First-principles data

zincblende gallium(III) arsenide (F$\bar{4}$3m, No. 216), -1.5% biaxial strain parallel to (111)
functional: bond-order (force field)
strain energy per atom: 5.070 meV atom⁻¹
average in-plane stress (tensile positive): -2.421 GPa

Na$_2$PtH$_4$ (sodium platinum hydride) (I4/mmm, No. 139), +1% biaxial strain parallel to (001)
functional: PET-OMAD-S (machine-learned potential)
strain energy per atom: 0.459 meV atom⁻¹
average in-plane stress (tensile positive): 0.570 GPa

zincblende zinc(II) oxide, +3% biaxial strain parallel to (111)
functional: PBE+D3
strain energy per atom: 15.32 meV atom⁻¹
average in-plane stress (tensile positive): 6.578 GPa

KO$_3$Br (R3m, No. 160), +3.6% biaxial strain parallel to (0001)
functional: SevenNet-0 (machine-learned potential)
strain energy per atom: 6.592 meV atom⁻¹
average in-plane stress (tensile positive): 1.377 GPa

rocksalt magnesia, +2.4% (001) biaxial strain, out-of-plane dimension fixed
functional: rigid-ion Morse (force field)
strain energy per atom: 12.38 meV atom⁻¹
average in-plane stress (tensile positive): 8.049 GPa

CsBr$_2$F (P4/mmm, No. 123), +1% biaxial strain parallel to (001)
functional: PET-OMAD-S (machine-learned potential)
strain energy per atom: 0.613 meV atom⁻¹
average in-plane stress (tensile positive): 0.295 GPa

zinc-blende GaP (F-43m), +1.5% biaxial strain in the (001) plane
functional: MACE-MPA-0 (machine-learned potential)
strain energy per atom: 3.492 meV atom⁻¹
average in-plane stress (tensile positive): 1.775 GPa

CaF2-type PtGa$_2$, -2% biaxial strain parallel to (110)
functional: DFT (PBE)
remark: doubtful
strain energy per atom: 5.698 meV atom⁻¹

antifluorite Rb2S (Fm-3m), +2.4% biaxial strain in the (110) plane
functional: DFT (PBEsol)
strain energy per atom: 3.117 meV atom⁻¹
average in-plane stress (tensile positive): 0.666 GPa

ordered Sn$_{0.25}$Si$_{0.75}$ (P3m1, No. 156), -1.6% biaxial strain parallel to (0001)
functional: PET-OMat-S (machine-learned potential)
strain energy per atom: 5.944 meV atom⁻¹
average in-plane stress (tensile positive): -2.556 GPa

AlBN$_2$ (R3m, No. 160), -3% (11$\bar{2}$0) biaxial strain, out-of-plane dimension fixed
functional: DFT (PBEsol)
strain energy per atom: 32.80 meV atom⁻¹
average in-plane stress (tensile positive): -22.64 GPa

cubic KTO, -1% biaxial strain parallel to (001)
functional: DFT (PBEsol)
strain energy per atom: 4.435 meV atom⁻¹
average in-plane stress (tensile positive): -5.375 GPa

rocksalt titanium mononitride (Fm$\bar{3}$m, No. 225), +2.4% strain applied along the [001] axis
functional: GFN1-xTB (tight binding)
strain energy per atom: 4.660 meV atom⁻¹
uniaxial stress (+ tensile, − compressive): 5.851 GPa

wurtzite gallium(III) nitride, -2.25% biaxial strain parallel to (0001)
functional: CHGNet 0.3.0+D3(BJ) (machine-learned potential)
strain energy per atom: 11.49 meV atom⁻¹
average in-plane stress (tensile positive): -7.604 GPa

Ga2AlNAs2 (I-4m2), +2% biaxial strain in the (001) plane, other dimensions held
functional: PET-OMAD-S+D3(BJ) (machine-learned potential)
strain energy per atom: 8.979 meV atom⁻¹
average in-plane stress (tensile positive): 3.909 GPa

ordered ZnS$_{0.5}$Se$_{0.5}$ (P3m1, No. 156), +1.6% biaxial strain parallel to (0001)
functional: Stillinger-Weber (force field)
strain energy per atom: 4.504 meV atom⁻¹
average in-plane stress (tensile positive): 2.086 GPa

cesium auride (Pm$\bar{3}$m, No. 221), -1.2% biaxial strain parallel to (110)
functional: SevenNet-0 (machine-learned potential)
strain energy per atom: 0.774 meV atom⁻¹
average in-plane stress (tensile positive): -0.256 GPa

B1 zirconium mononitride, +2.4% biaxial strain parallel to (001)
functional: PET-OMAD-S (machine-learned potential)
strain energy per atom: 22.75 meV atom⁻¹
average in-plane stress (tensile positive): 12.21 GPa

ordered AlP$_{0.5}$As$_{0.5}$ (P3m1, No. 156), +1.2% biaxial strain parallel to (0001)
functional: DFT (PBE)
strain energy per atom: 3.305 meV atom⁻¹
average in-plane stress (tensile positive): 1.957 GPa

GaBAs$_2$ (P$\bar{4}$m2, No. 115), +1.2% biaxial strain parallel to (001)
functional: r2SCAN meta-GGA
strain energy per atom: 2.991 meV atom⁻¹
average in-plane stress (tensile positive): 2.197 GPa

Ti$_2$AlN MAX phase, -3% biaxial strain parallel to (0001)
functional: PET-MAD-S 1.6 (machine-learned potential)
strain energy per atom: 20.17 meV atom⁻¹
average in-plane stress (tensile positive): -8.895 GPa

cooperite (platinum monosulfide), -4.5% biaxial strain parallel to (001)
functional: DFT (PBE)
strain energy per atom: 38.00 meV atom⁻¹
average in-plane stress (tensile positive): -7.108 GPa

GeSi3 (Fmm2), +2% uniaxial strain along [100], other dimensions held
functional: GFN1-xTB (tight binding)
strain energy per atom: 4.084 meV atom⁻¹
uniaxial stress (+ tensile, − compressive): 2.692 GPa

B2 MgAg, +2.4% (110) biaxial strain, out-of-plane dimension fixed
functional: DFT (PBE)
remark: doubtful
strain energy per atom: 9.504 meV atom⁻¹